Hf$_{5}$Zr$_{2}$N$_{7}$ in C2/m, no. 12 by DFT (PBE) → shortest Hf nearest-neighbour distance 2.233 angstrom, largest Hf–ligand distance in the first coordination shell 2.286 angstrom
ordered Hf$_{0.5}$Zr$_{0.5}$O$_{2}$ in P2$_{1}$/m, no. 11 by DFT (PBE) → shortest Hf nearest-neighbour distance 2.077 angstrom, largest Hf–ligand distance in the first coordination shell 2.082 angstrom
Hf2TiSiO8 in I-4m2, +2.4% uniaxial strain along [110], other dimensions held by DFT (PBEsol) (remark: doubtful) → shortest Hf nearest-neighbour distance 2.089 angstrom
TiHfCN in Pm by r2SCAN meta-GGA → shortest Hf nearest-neighbour distance 2.190 angstrom, largest Hf–ligand distance in the first coordination shell 2.293 angstrom